compound; case; theory; remark; result
unsupported (110) slab of rutile TiO₂ (space group P42/mnm) containing 6 cation layers; 2×1 cell, bare, doped with 1 N for O and 1 F for O per 38 Å² cell, dopants in the middle layers; LDA on r2SCAN+rVV10 geometries; not checked against measurements; "N incorporation energy from HF and NH₃ with H₂O formed 1.420 eV per N; absolute difference in vacuum-level step between the doped and undoped films 0.12 eV"
a free-standing (0001) film of 7 cation layers cut from wurtzite (P63mc) ZnO; 2×2 cell, with 2 × (OH⁻ added on the positive face and H⁺ added on the negative face), doped with 2 N for O and 1 O vacancy per 36 Å² cell, dopants in the outermost cation layer at the polarization's negative face; one-shot HSE06 on r2SCAN+rVV10 orbitals and geometries; not checked against measurements; reaction energy for N doping by NH₃ with H₂O given off 1.669 eV per N
freestanding (010)-oriented ZrO₂ thin film 6 cation layers thick, cut from the ferroelectric orthorhombic Pca2_1 phase; polar axis c, 2×1 cell, bare, doped with 2 N for O and 1 O vacancy per 54 Å² cell, dopants in the second cation layer; LDA on r2SCAN+rVV10 geometries; "not checked against measurements; the doped film is only metastable"; "reaction energy for N doping by NH₃ with H₂O given off 2.555 eV per N; change in E_vac(dopant side) − E_vac(far side) due to doping -0.24 eV"
free-standing (-111) slab of monoclinic (P21/c) Hf₀.₅Zr₀.₅O₂ with 6 cation layers; Hf and Zr in alternate planes, bare, doped with 1 N for O and 1 F for O per 44 Å² cell, dopants in the second cation layer; r2SCAN+rVV10; not checked against measurements; "N incorporation energy from HF and NH₃ with H₂O formed 1.551 eV per N; change in E_vac(dopant side) − E_vac(far side) due to doping 0.09 eV"